{"formula": "rhombohedral LiGaTi₂O₆ (lithium gallium titanium oxide)", "sg": "R3", "xc": "DFT-r2SCAN", "ε_s": 29.0}
{"formula": "TaO(AsO4)", "sg": "Cc", "xc": "DFT-r2SCAN", "ε_s": 30.7}